Simulation summary

Formula; Case; Method; Remark; Energy of adsorption (negative = exothermic) [eV]
CH3CH(CH3)OH adsorbed on Ru(0001) precovered with 2.9 tmm per nm²; 1.02 nm² cell, tmm: trimethylenemethane; RPBE//rev-vdW-DF2; the same calculation in rev-vdW-DF2 missed its lab check on clean surfaces; 0.10